Computed values

SevenNet-0 (machine-learned potential) predicts that tetragonal Sc<sub>2</sub>O<sub>2</sub>Se (I-4m2, #119) has a shear modulus (Hill average) of 24.35 GPa, a Young's modulus (Hill average) of 68.14 GPa, an elastic constant C11 of 153.2 GPa, an elastic constant C12 of 115.3 GPa, an elastic constant C13 of 78.82 GPa and an elastic constant C33 of 166.0 GPa.

PET-OMat-S (machine-learned potential) predicts that tetragonal MnFeCo<sub>2</sub>Ni<sub>4</sub> (P-4m2, #115) has a shear modulus (Hill average) of 85.69 GPa, a Young's modulus (Hill average) of 221.0 GPa, an elastic constant C11 of 240.0 GPa, an elastic constant C12 of 136.1 GPa, an elastic constant C13 of 149.4 GPa and an elastic constant C33 of 225.1 GPa.

SevenNet-l3i5 (machine-learned potential) gives rhombohedral Zn<sub>2</sub>SnSiO<sub>6</sub> (R3, #146) a shear modulus (Hill average) of 31.40 GPa, a Young's modulus (Hill average) of 87.03 GPa, an elastic constant C11 of 288.6 GPa, an elastic constant C12 of 126.4 GPa, an elastic constant C13 of 46.32 GPa and an elastic constant C33 of 184.8 GPa.

PET-MAD-S 1.6 (machine-learned potential) predicts that rhombohedral Al<sub>4</sub>GaN<sub>5</sub> (R-3m, #166) has a shear modulus (Hill average) of 189.1 GPa, a Young's modulus (Hill average) of 450.2 GPa, an elastic constant C11 of 555.7 GPa, an elastic constant C12 of 112.3 GPa, an elastic constant C13 of 57.34 GPa and an elastic constant C33 of 615.7 GPa.